Simulation summary

With HSE, we obtain for Tiᵢ in InSb-I (remark: an unsure finite-size correction; a lower state may be missing; spin-orbit coupling matters here, and is left out; less sure for a partly filled d or f shell; a charge may not be stable; this method missed its lab check) a charge-state transition level (2+/1+) referenced to the VBM of 0.27 eV and a charge-state transition level (2+/1+) under the CBM of 0.09 eV. Calculations on Mg on In's site in zinc-blende InP [F-43m] with HSE06 + a hydrogenic model with r²SCAN's band mass (remark: not checked against measurements) yield a charge-state transition level (0/1-) referenced to the VBM of 0.04 eV and a charge-state transition level (0/1-) under the CBM of 1.37 eV. Measurements on InP (F-43m) find a defect level above the valence band of 41 meV (for Mg, shallow acceptor). With HSE, we obtain for Se interstitial inside the layer of free-standing monolayer 2H-WSe₂ (remark: the same atoms are lower as another defect; such values missed their lab check) a charge-state transition level (0/1-) referenced to the VBM of 1.76 eV, a charge-state transition level (0/1-) under the CBM of 0.32 eV and a vacuum-referenced (0/-1) charge transition level of -3.72 eV. Calculations on Ge on Si's site next to a vacancy of N in beta-Si3N4 [P63/m] (on the N site with 3 Si neighbours at a mean 1.74 Å, net spin 0 μB at charge -1 and 1 μB at charge -2, in a metastable form at charge -1) with DD-r²SCAN yield a charge-state transition level (1-/2-) referenced to the VBM of 5.25 eV and a charge-state transition level (1-/2-) under the CBM of 1.70 eV. With r²SCAN+rVV10 with HSE06 band edges + a hydrogenic model with r²SCAN's band mass, we obtain for Li_Zn in sphalerite ZnTe (remark: spin-orbit coupling matters here, and is left out; this method missed its lab check) a charge-state transition level (0/1-) referenced to the VBM of 0.07 eV and a charge-state transition level (0/1-) under the CBM of 2.25 eV. In experiments on ZnTe (F-43m), the defect level above the valence band is 60.5 meV (for Li, acceptor) and the defect level above the valence band is 58 meV (for Li, acceptor, cation site). Calculations on C on O's site in HfZrO4 [P-1] (an ordered alloy, on the 2i site with 1 Hf + 2 Zr + 1 O neighbours at a mean 2.20 Å) with G₀W₀@r²SCAN + r²SCAN relaxation energies (remark: an unsure finite-size correction; the host's gap may be too narrow; not converged with the cell's size; not checked against measurements) yield a charge-state transition level (4+/3+) referenced to the VBM of 2.56 eV. Calculations on Cr_Pb in tetragonal PbTiO₃ with DD-RSH-CAM (remark: less sure for a partly filled d or f shell; this method missed its lab check) yield a charge-state transition level (3+/1+) referenced to the VBM of 0.41 eV, a charge-state transition level (3+/1+) under the CBM of 3.47 eV, a charge-state transition level (1+/0) referenced to the VBM of 1.35 eV and a charge-state transition level (1+/0) under the CBM of 2.53 eV. Calculations on Wᵢ in cubic SrTiO₃ with HSE (remark: a lower state may be missing; spin-orbit coupling matters here, and is left out; less sure for a partly filled d or f shell; an unsure finite-size correction; the host's gap is unsure; this method missed its lab check) yield a charge-state transition level (6+/5+) referenced to the VBM of 2.06 eV and a charge-state transition level (6+/5+) under the CBM of 1.27 eV. Calculations on Pt_Si in diamond cubic Si (net spin 0 μB at charge 0 and 1 μB at charge -1) with HISS (remark: the spin is unsure; this method missed its lab check) yield a charge-state transition level (0/1-) referenced to the VBM of 1.03 eV and a charge-state transition level (0/1-) under the CBM of 0.39 eV. In the lab, Si (Fd-3m) shows a defect level above the valence band of 0.87 eV (for Pt, acceptor) and a defect level below the conduction band of 0.23 eV (for Pt, acceptor, substitutional). With r²SCAN with HSE06 band edges + a hydrogenic model with r²SCAN's band mass, we obtain for interstitial Ag in ZnInGaO4 [R3m] (remark: a lower state may be missing; less sure for a partly filled d or f shell; the host's gap may be too narrow) a charge-state transition level (1+/0) referenced to the VBM of 3.00 eV and a charge-state transition level (1+/0) under the CBM of 0.03 eV. With r²SCAN with HSE06 band edges, we obtain for Gd_Y in trigonal YOF (remark: the carriers may be the host's own; a charge may not be stable; the host's gap may be too narrow; the carriers probably lie mostly on the host's atoms; 4f levels left out) a charge-state transition level (0/1-) referenced to the VBM of 6.20 eV, a charge-state transition level (0/1-) under the CBM of 0.44 eV, a charge-state transition level (1-/2-) referenced to the VBM of 6.31 eV and a charge-state transition level (1-/2-) under the CBM of 0.33 eV. With DD-PBE0 on r²SCAN geometries, we obtain for an extra Cu atom in amorphous Y2Si2O7 (mean over cells' lowest sites) (remark: not checked against measurements; a learned potential made the glass) a charge-state transition level (2+/1+) referenced to the VBM of 3.29 eV and a charge-state transition level (1+/1-) referenced to the VBM of 5.35 eV. Calculations on interstitial Hf inside the layer in free-standing monolayer 1T-HfS2 with dielectric-dependent range-separated hybrid r²SCAN (remark: the same atoms are lower as another defect; such values missed their lab check) yield a charge-state transition level (1+/0) referenced to the VBM of 2.26 eV, a charge-state transition level (1+/0) under the CBM of 0.79 eV and a vacuum-referenced (+1/0) charge transition level of -5.23 eV. With rev-vdW-DF2, we obtain for Sn_ads on free-standing monolayer puckered SnSe (remark: such values missed their lab check) a charge-state transition level (2+/1+) referenced to the VBM of 0.40 eV, a charge-state transition level (2+/1+) under the CBM of 0.61 eV, a vacuum-referenced (+2/+1) charge transition level of -4.13 eV, a charge-state transition level (1+/0) referenced to the VBM of 0.43 eV, a charge-state transition level (1+/0) under the CBM of 0.58 eV and a vacuum-referenced (+1/0) charge transition level of -4.11 eV. Calculations on Pt on Ga's site in CuAu-I ordered InGaAs2 [P-4m2] (net spin 1 μB at charge 0 and 0 μB at charge -1) with r²SCAN (remark: one charge would lose its carrier to a band; this method missed its lab check) yield a charge-state transition level (0/1-) referenced to the VBM of 0.40 eV and a charge-state transition level (0/1-) under the CBM of -0.10 eV. With HSE, we obtain for Pt on Ga's site in wurtzite GaN [P63mc] (in its lowest form at each charge) (remark: not checked against measurements) a charge-state transition level (0/1-) referenced to the VBM of 2.40 eV, a pressure coefficient of ε(0/-1) − EV of 3 meV/GPa and a ∂(E_CBM − ε(0/-1))/∂P of 35 meV/GPa. Calculations on Coᵢ in baddeleyite-type HfO₂ (net spin 1 μB at charge +2 and 2 μB at charge +1) with HSE yield a charge-state transition level (2+/1+) referenced to the VBM of 3.06 eV and a charge-state transition level (2+/1+) under the CBM of 2.66 eV. Calculations on Pt_Al in CuAu-ordered Ga₀.₅Al₀.₅As [P4̄m2, tetragonal] (an ordered alloy) with G₀W₀@r²SCAN + r²SCAN relaxation energies (remark: spin-orbit coupling matters here, and is left out; less sure for a partly filled d or f shell; not converged with the cell's size; not checked against measurements) yield a charge-state transition level (1+/0) referenced to the VBM of 0.47 eV. With r²SCAN+rVV10, we obtain for Mn on W's site beside a vacancy of S in free-standing monolayer 2H-WS2 (remark: such values missed their lab check) a charge-state transition level (1+/0) referenced to the VBM of -0.02 eV, a charge-state transition level (1+/0) under the CBM of 1.99 eV, a vacuum-referenced (+1/0) charge transition level of -5.97 eV, a charge-state transition level (0/1-) referenced to the VBM of 1.41 eV, a charge-state transition level (0/1-) under the CBM of 0.56 eV and a vacuum-referenced (0/-1) charge transition level of -4.54 eV. Calculations on Arᵢ in polar orthorhombic ZrO₂ with r²SCAN with HSE06 band edges (remark: the carriers may be the host's own; a lower state may be missing; a charge may not be stable; the host's gap may be too narrow; the carriers probably lie mostly on the host's atoms; the guest may have taken a host atom's site) yield a charge-state transition level (3+/2+) referenced to the VBM of 0.60 eV and a charge-state transition level (3+/2+) under the CBM of 4.90 eV. Calculations on Ni on Mo's site in free-standing monolayer 2H-MoTe2 with r²SCAN+rVV10 + SOC (remark: such values missed their lab check) yield a charge-state transition level (2+/1+) referenced to the VBM of -0.62 eV, a charge-state transition level (2+/1+) under the CBM of 1.66 eV, a vacuum-referenced (+2/+1) charge transition level of -5.57 eV, a charge-state transition level (1+/0) referenced to the VBM of 0.12 eV, a charge-state transition level (1+/0) under the CBM of 0.92 eV and a vacuum-referenced (+1/0) charge transition level of -4.83 eV. Calculations on Niᵢ in alpha-Al₂O₃ with r²SCAN with HSE06 band edges (remark: a lower state may be missing; less sure for a partly filled d or f shell; an unsure finite-size correction; the carriers may be the host's own; a charge may not be stable; the host's gap may be too narrow) yield a charge-state transition level (4+/3+) referenced to the VBM of 0.49 eV and a charge-state transition level (4+/3+) under the CBM of 7.62 eV. With r²SCAN, we obtain for Cᵢ in 2H-AlN (net spin 1 μB at charge -1 and 0 μB at charge -2, in a metastable form at charge -1) (remark: this method missed its lab check) a charge-state transition level (1-/2-) referenced to the VBM of 3.76 eV and a charge-state transition level (1-/2-) under the CBM of 1.15 eV. With DD-RSH-CAM, we obtain for Ga_Si in Si₂CN₄ [Aea2, orthorhombic] (remark: this method missed its lab check) a charge-state transition level (0/1-) referenced to the VBM of 1.60 eV and a charge-state transition level (0/1-) under the CBM of 5.87 eV. Calculations on Ga on Sn's site in rutile SnO2 [P42/mnm] with r²SCAN with HSE06 band edges + a polaron self-interaction correction (remark: the host's gap may be too narrow; the carriers probably lie mostly on the host's atoms; this method missed its lab check) yield a charge-state transition level (0/1-) referenced to the VBM of 0.95 eV and a charge-state transition level (0/1-) under the CBM of 1.90 eV. With HSE, we obtain for V_O in wurtzite BeO [P6₃mc, hexagonal] (in its lowest form at each charge) (remark: not checked against measurements) a charge-state transition level (1+/0) referenced to the VBM of 4.04 eV, a pressure coefficient of ε(+1/0) − EV of -22 meV/GPa and a ∂(E_CBM − ε(+1/0))/∂P of 72 meV/GPa. With DD-PBE0 on r²SCAN geometries, we obtain for interstitial Mo in amorphous Nb₂O₅ (mean over cells' lowest sites) (remark: not checked against measurements; a learned potential made the glass) a charge-state transition level (6+/5+) referenced to the VBM of 2.64 eV, a charge-state transition level (5+/2+) referenced to the VBM of 3.49 eV, a charge-state transition level (2+/1+) referenced to the VBM of 3.51 eV and a charge-state transition level (1+/0) referenced to the VBM of 3.84 eV. With r²SCAN+rVV10 + SOC, we obtain for Be_Sn point defect in suspended monolayer 1T-SnS₂ (remark: such values missed their lab check) a charge-state transition level (0/2-) referenced to the VBM of 1.85 eV, a charge-state transition level (0/2-) under the CBM of 0.11 eV and a vacuum-referenced (0/-2) charge transition level of -5.26 eV. Calculations on an extra Ca atom in hydrogenated amorphous silicon carbonitride (SiCN:H) with 39% H (mean over cells' lowest sites) with HSE06 on r²SCAN geometries (remark: not checked against measurements; the glass is a bond-switching model) yield a charge-state transition level (2+/0) referenced to the VBM of 2.10 eV. Calculations on Si_O in hexagonal La₂O₃ [P3̄m1, trigonal] (on the 2d site with 4 La + 3 O neighbours at a mean 2.60 Å) with r²SCAN with HSE06 band edges (remark: r2SCAN misplaces the host's 4f levels; an unsure finite-size correction; the host's gap may be too narrow) yield a charge-state transition level (6+/4+) referenced to the VBM of 2.91 eV and a charge-state transition level (6+/4+) under the CBM of 2.37 eV. Calculations on Ti adatom on a freestanding 2H-WTe₂ monolayer with r²SCAN+rVV10 (remark: the same atoms are lower as another defect; such values missed their lab check) yield a charge-state transition level (1+/0) referenced to the VBM of -0.11 eV, a charge-state transition level (1+/0) under the CBM of 1.28 eV and a vacuum-referenced (+1/0) charge transition level of -4.99 eV. With DD-RSH-CAM + a hydrogenic model with r²SCAN's band mass, we obtain for B_Si in beta-MoSi₂ [P6₂22, hexagonal] (remark: an unsure finite-size correction; this method missed its lab check) a charge-state transition level (0/1-) referenced to the VBM of 0.00 eV and a charge-state transition level (0/1-) under the CBM of 0.36 eV.